crystal  symmetry  method  result
Pt6TlSn  P4/mmm, #123  r²SCAN  Pt 5d electron count per atom (filled states) 9.0; normalized first moment of the occupied Pt 5d projected density of states about E_F -3.08 eV; Tl 6s electron count per atom (filled states) 1.4; normalized first moment of the occupied Tl 6s projected density of states about E_F -6.89 eV; Tl 6p electron count per atom (filled states) 2.0; normalized first moment of the occupied Tl 6p projected density of states about E_F -4.48 eV
C8H12FeK2N12  R-3, #148  r2SCAN+rVV10  energy above the hull (EAH) 56 meV per atom; crystal binding energy relative to isolated atoms 4.63 eV/atom; density 1.65 g/cm³
stannite-type Cu2FeGeSe4  -  r²SCAN  magnetic moment per atom 0.00 μB/atom
Ti2ON  P4/mmm, #123  r²SCAN  spectral reflectance R(λ) at 450 nm 73 %; spectral reflectance R(λ) at 550 nm 84 %; spectral reflectance R(λ) at 633 nm 88 %; spectral reflectance R(λ) at 650 nm 89 %